- first-order saddle point along the gas-phase abstraction path from Nb(CH3)3Cl2 + NH2 to Nb(CH2)(CH3)2Cl2 + NH3, on the S = 1/2 spin surface: ωB97X-D3(BJ) length of the breaking C–H bond 1.29 Å, breaking-bond C-H MBO 0.55, d(N–H) of the forming bond 1.31 Å, Mayer bond order of the incipient N···H bond 0.50
- Ca-site-substituted CaTiO3 in the perovskite structure (1 Cd per 8 f.u.), relaxed to zero stress, space group Pm, pseudocubic lattice a ≤ b ≤ c: PBEsol on r²SCAN+rVV10 geometries (remark: this method missed its lab check) a-axis high-frequency permittivity ε_∞ 6.35, ion-clamped dielectric constant along b 6.36, high-frequency relative permittivity parallel to the c axis 6.20
- one magnesium atom incorporated substitutionally on the tantalum sublattice 3.7 Å beneath the epsilon-TaN(10-11) surface terminated by nitrogen: BEEF-vdW on rescaled rev-vdW-DF2 geometries (remark: the same calculation in rev-vdW-DF2 missed its lab check on pure metals) reaction energy ΔE for host + Mg(s) → Mg-substituted host + Ta(s) 1.08 eV
- 4H-silicon carbide (space group P63mc, No. 186), vanadium-for-silicon substitution neighboring silicon on the carbon site, 4H polytype, charge +3, on the C site with 4 Si at 1.88 to 1.90 Å, atom: V with 5 C at 2.08 to 2.69 Å and 6 Si at 2.20 to 2.59 Å, part of the defect: r2SCAN ground-state Bader charge of V 0.79 e
- cubic yttrium oxide, Ni_Y center, Y site in a shell of 6 O, mean radius 2.28 Å, charge states +1 and 0 with net moments of 0 μB and 1 μB respectively: r²SCAN + one-dimensional multiphonon theory with HSE06 coupling (remark: a lower electronic state was found; the host also self-traps holes; such values missed their lab check badly, and real capture can be far faster) direct multiphonon hole capture cross-section at room temperature, charge state 0 2.9e-16 cm²
- gas-phase ion-pair formation e⁻ + Cu(dmae)2 → Cu(dmae)⁻ + dmae⁺ (rearranged) + e⁻, dmae: 2-dimethylaminoethoxo: ωB97M-V//ωB97X-D3(BJ) (remark: not checked against measurements) thermochemical reaction threshold ΔE(0 K) 7.97 eV
- Al_Zr near the a-ZrO2/a-Al2O3 interface, at a depth of 2.7 Å in amorphous ZrO2 from interface 1, 8-fold coordinated by O: HSE06 (remark: one site in one model; includes a wider rearrangement of the stack; involves a charge at which the stack's own anions bond to each other; not converged with the cell's size; this method missed its lab check) ε(+1/-1) − E_VBM, a-ZrO2 1.56 eV, energy from the +1/-1 transition level up to the amorphous ZrO2 CBM 3.50 eV, ε(+1/-1) − E_VBM, a-Al2O3 1.60 eV, energy from the +1/-1 transition level up to the amorphous Al2O3 CBM 3.84 eV
- an extra Ti atom in amorphous Si3N4, Fermi level at mid-gap: PBEsol on r²SCAN geometries (remark: not checked against measurements; a learned potential made the glass; no lower charge was tried; the guest binds to a flaw of the glass in some cells) stable charge state q 0.00 e
- reaction MoBr* + H* → Mo* + HBr* on Si-terminated hexagonal MoSi2(10-11): RPBE//rev-vdW-DF2 (remark: the saddle is mainly another motion than the bond's breaking) barrier height from the separately adsorbed reactants 2.33 eV
- aluminum nitride, Li_Al-Li_Al, charge -1, spin 1/2, about C1 symmetry, nucleus: Li with 3 N at 1.93 to 1.96 Å, part of the defect, 3.1 Å from the atom with the most spin: PBEsol on HSE06 geometries (remark: the ground state is unsure) contact hyperfine coupling to the lithium-7 nucleus -0.22 MHz, lithium-7 axial hyperfine parameter (A∥ − a_iso)/2 0.69 MHz, nuclear quadrupole coupling constant of lithium-7 -0.44 MHz, spin density integrated over the atom's Voronoi cell 0.005 electrons
- Mn_6 on bare wz-ZnO(10-10), adsorbed without reacting with the surface: HSE06+D3(BJ)//r²SCAN+rVV10 (remark: the same calculation in r2SCAN+rVV10 missed its lab check; a larger cell may hold a lower, longer shape; the program warned about an electronic state; the flat form isn't level) ΔE(upright or heaped − flat-lying) 0.10 eV
- V_O–S complex near the a-HfO2/a-InGa3Zn2O8 interface, 0.2 Å into the a-HfO2 from interface 1: r2SCAN (remark: one site in one model; includes a wider rearrangement of the stack; a lower structure may be missing; the passivant doesn't stay bonded at the defect; an unsure charge correction; not checked against measurements) energy released on binding a free S atom, with the Fermi level at the valence-band maximum of amorphous InGa3Zn2O8 9.23 eV, S binding energy with E_F at midgap of a-InGa3Zn2O8 (free-atom reference, positive = bound) 5.82 eV
- monoclinic zirconia, F_i-N_O, charge -1, spin 1/2, on the O site with 3 Zr at a mean 2.09 Å, about C1 symmetry, nucleus: N with 3 Zr at 2.12 to 2.18 Å and 1 F at 2.16 Å, part of the defect and with the most spin: r²SCAN on HSE06 geometries (remark: this charge is never the stable one) ¹⁴N NQCC 5.19 MHz, spin density integrated over the atom's Voronoi cell 0.786 electrons
- single Cu_N substitution 2.1 Å below the (100) surface of TiN: RPBE on rescaled rev-vdW-DF2 geometries (remark: the same calculation in rev-vdW-DF2 missed its lab check on pure metals; reference state: run without spin, though it may be magnetic) segregation energy relative to the equivalent site 4.3 Å below the surface (negative if this site is favored) 0.10 eV
- indium phosphide, H_i-Si_In, charge 0, C3v symmetry, local vibrational mode: the 5th highest of 7, mostly of atoms other than the defect's H and Si, 2-fold degenerate, in a phonon gap: r2SCAN mode KE fraction on one P at 2.31 Å from defect Si (max. of 3 values) 0.25, kinetic energy fraction of the mode localized on the 2nd largest contributor of the 3 P neighbors at 2.31 Å from the defect Si 0.21, squared amplitude of the normalised mass-weighted eigenvector on a P atom 2.31 Å from the defect Si, 3rd largest of 3 such values 0.12, kinetic energy fraction of the mode localized on a P atom near the defect 0.09
- interstitial Rh in a-Si:H with 10 at.% H, total charge -1, E_F halfway between the band edges, sample mean over cells with the metal at each cell's lowest-energy site: PBEsol on r²SCAN geometries (remark: not checked against measurements; a learned potential made the glass; the glass settled further in some cells; this method may prefer other sites) E_sol vs. bulk Rh -1.42 eV, formation energy with μ_Rh set to the energy of an isolated Rh atom -8.10 eV
- monoclinic gallium oxide, Va_Ga-In_Ga, charge -2, spin 1/2, on the Ga site with 4 O at a mean 1.84 Å and the Ga site with 6 O at a mean 2.00 Å, about Cs symmetry, nucleus: O with 2 Ga at 1.97 to 1.98 Å, with the most spin: PBEsol on HSE06 geometries ¹⁷O isotropic hyperfine coupling constant -26.2 MHz, ¹⁷O dipolar hyperfine coupling T (A∥ = a_iso + 2T) -108 MHz, nuclear quadrupole coupling constant of ¹⁷O -10.6 MHz, spin density integrated over the atom's Voronoi cell 0.749 electrons
- reaction Ru(EtCp)(dmpd)* → Ru(CH3C(CH)CHC(CH2)CH3)(EtCp)* + H* on Ru(0001) precovered with 7.5 CO per nm², 1.59 nm² cell, dmpd: 2,4-dimethylpentadienyl: RPBE//rev-vdW-DF2 (remark: any barrier to entering the layer is left out) E_a,app (from the gas-phase reactant) 2.76 eV
- bare Pt(111) substrate, ordered monolayer of the carboxylic acid C7H5F9O2 (R-COOH → RCOO* + ½ H2, R = 1H,1H,2H,2H-perfluorohexyl), Γ = 2.5 molecules nm⁻², 1/cell: rev-vdW-DF2 (remark: this kind of calculation missed its lab check) monolayer thickness (top atom of the uncoated surface to top atom of the molecules, excluding H) 7.6 Å
- NH3-assisted hydrolysis of the Ge–Si bond in the SiGe cluster model Ge(OH)3-SiH3 in aqueous solution, 3 added explicit waters, c(etchant) = 1 mol/L, along the associative path: ωB97M-V/C-PCM//B3LYP-D4 (remark: this method missed its lab check; ωB97M-V's barriers for Ge and SiGe are far above those from measured etch rates) ΔG‡(25 °C, largest rise from reactants or any earlier minimum) 118.0 kJ/mol, decadic logarithm of the Eyring–Polanyi rate per bond in s⁻¹ at 25 °C with etchant at 1 mol dm⁻³ -7.9
- aqueous [Ga(C10H13N2O8)(H2O)], octahedral, singlet, ligand bound by 2 amine N and 3 carboxyl O, protonated at carboxyl O; ligand, in any protonation state: ethylenediaminetetraacetate: ωB97M-V/SMD//B3LYP-D4 with no outer waters energy of the highest occupied molecular orbital -10.131 eV, lowest unoccupied molecular orbital (LUMO) energy (state may be diffuse) 0.708 eV, ΔE_solv (continuum model) -237.4 kJ/mol, electric dipole moment 17.71 D
- isolated slab with 6 metal-atom layers built from bulk P21/c ZrO2 in the (-111) orientation, In-doped at the slab center, 2 In on Zr sites and 1 oxygen vacancy per 44 Å², unpassivated: r²SCAN+rVV10 (remark: not checked against measurements) mean effective coordination number (ECoN) of In 5.85, average nearest-neighbor bond length of In 2.163 Å, mean In Bader charge 1.96 e, shortest In–In distance 4.20 Å, minimum distance r_min from In to the O vacancy site 2.18 Å, average change in host bond vectors far from the dopant sites 0.03 Å
- a Si dangling bond (backed by two Si and one O) near the interface of HfO2/SiO2 on Si(001) (model 2), 0.5 Å into the Si from interface 1, the upper (001) face of Si against SiO2, total charge 0, reaction: Si• + H2O → Si-OH + H: r²SCAN + harmonic transition-state theory (remark: one path at one site in one model; the released atom ends up bonded, not free; only H's modes are counted; no tunnelling; not checked against measurements) KIE (k_H/k_D) of the forward reaction at 125 °C 6.3, KIE (k_H/k_D) of the forward reaction at 400 °C 3.0, kinetic isotope effect on the reverse rate constant, k_H/k_D, at 125 °C 2.6, kinetic isotope effect on the reverse rate constant, k_H/k_D, at 400 °C 1.9
- diffusion of the Al self-interstitial along the coincidence interface of RuAl(110) with Si-terminated 3C-SiC(111), 13:20 heterointerface supercell, azimuthal angle 16.1°, misfit strain of 0.8% and -1.3% accommodated in SiC: RPBE (remark: the same calculation in r2SCAN missed its lab check; an idealized interface; the defect's lowest form includes an antisite, and might come apart; a path might leave an antisite behind) ΔE_m ([001]) 2.38 eV, ΔE_m ([1-10]) 2.38 eV, excess migration barrier over bulk for the easiest direction 2.00 eV, migration barrier in the easiest direction minus the bulk's, plus the segregation energy -1.22 eV